Calculated properties

Q: What does RPBE give for a (114) slab of Pd$_{7}$In (I4/mmm)?
A: The RPBE E$_{ads}$(H$_{2}$S, molecular) is -0.39 eV.

Q: What does RPBE give for a (001) slab of Tb$_{5}$Pd$_{2}$Sb (I4/mcm)?
A: The RPBE E$_{ads}$(H$_{2}$S, molecular) is -0.41 eV.